Simulation summary

Ti in P63/mmc, Ni on Ti's site
functional: r2SCAN
magnetic moment on the Ni atom: 0 Bohr magnetons
relaxation volume: -8.6 Å³
closest Ni-Ti contact: 2.78 Å